intermetallic MnAl₄ (I4/m)
functional: r2SCAN meta-GGA
spin-spiral energy gain over the lowest collinear state: 17.9 meV per magnetic atom
spin-spiral wavelength λ: 23 angstrom
canting angle from collinear alignment of the spin spiral's closest spins that rotate relative to each other: 61 degrees
magnitude of the spin-spiral wave vector q: 160 ° per nm

MnFeAl (P4/nmm)
functional: r2SCAN meta-GGA
spin-spiral energy gain over the lowest collinear state: 0.0 meV per magnetic atom
fractional lowering of the spin-twist energy by competing exchange: 15 %
canting angle from collinear alignment of the spin spiral's closest spins that rotate relative to each other: 0.00 degrees
magnitude of the spin-spiral wave vector q: 0 ° per nm

strontium nickel fluoride (SrNiF₄) (Cmc2₁)
functional: r2SCAN+U
spin-spiral energy gain over the lowest collinear state: 0.0 meV per magnetic atom
canting angle from collinear alignment of the spin spiral's closest spins that rotate relative to each other: 0.00 degrees
magnitude of the spin-spiral wave vector q: 0 ° per nm

BiCoO₃ (bismuth cobaltite) (Pnma)
functional: r2SCAN+U
spin-spiral energy gain over the lowest collinear state: 0.0 meV per magnetic atom
fractional lowering of the spin-twist energy by competing exchange: 20 %
canting angle from collinear alignment of the spin spiral's closest spins that rotate relative to each other: 0.00 degrees
magnitude of the spin-spiral wave vector q: 0 ° per nm

barium iridium oxide (Ba₃IrO₆) (C2/m)
functional: r2SCAN meta-GGA
spin-spiral energy gain over the lowest collinear state: 1.5 meV per magnetic atom
spin-spiral wavelength λ: 20 angstrom
canting angle from collinear alignment of the spin spiral's closest spins that rotate relative to each other: 73 degrees
magnitude of the spin-spiral wave vector q: 177 ° per nm

copper manganese oxide (CuMn₂O₅) (C2/c)
functional: r2SCAN+U+rVV10
spin-spiral energy gain over the lowest collinear state: 0.0 meV per magnetic atom
fractional lowering of the spin-twist energy by competing exchange: 5 %
canting angle from collinear alignment of the spin spiral's closest spins that rotate relative to each other: 0.00 degrees
magnitude of the spin-spiral wave vector q: 0 ° per nm

ZrV3O9 (Cc)
functional: r2SCAN+U
spin-spiral energy gain over the lowest collinear state: 0.0 meV per magnetic atom
canting angle from collinear alignment of the spin spiral's closest spins that rotate relative to each other: 0.00 degrees
magnitude of the spin-spiral wave vector q: 0 ° per nm

zinc cobalt iron oxide (ZnCoFe₄O₈) (F-43m)
functional: r2SCAN+U
spin-spiral energy gain over the lowest collinear state: 0.0 meV per magnetic atom
fractional lowering of the spin-twist energy by competing exchange: 50 %
canting angle from collinear alignment of the spin spiral's closest spins that rotate relative to each other: 0.00 degrees
magnitude of the spin-spiral wave vector q: 0 ° per nm